Calculated properties

hexagonal Laves phase TiFe$_{2}$, +2% biaxial strain parallel to (11$\bar{2}$0), zero out-of-plane strain by DFT-PBEsol (remark: doubtful) → E$_{strain}$ 12.30 meV/atom
GeSi$_{3}$O$_{8}$ [#12], +2% uniaxial deformation along [001] by SevenNet-l3i5 (machine-learned potential) → E$_{strain}$ 2.756 meV/atom, axial stress under uniaxial loading (tensile positive) 5.290 GPa
Al$_{2}$AsSb [#160], (0001) biaxial strain, ε = +1.5% by PBE+D3 → E$_{strain}$ 4.727 meV/atom, average in-plane normal stress (+ tensile, − compressive) 1.863 GPa
high quartz (SiO$_{2}$), +2.4% shear deformation between [0001] and [11$\bar{2}$0] by Tersoff (force field) → E$_{strain}$ -0.478 meV/atom, shearing stress -0.172 GPa